r²SCAN run on ordered Si0.1Ge0.9 (R3m) (remark: doubtful) finished: average electron effective mass = 0.05 m0
rVV10 run on Ga2TeS4 (C2/m) finished: average electron effective mass = 0.42 m0